First-principles data

In3AlGa2S3Se3, sheet | LDA (remark: doubtful: the cell and its end members may not have kept one structure) | enthalpy of mixing from the two-dimensional end members InGaSSe and InAlSSe of the same structure type: -1.676 meV atom⁻¹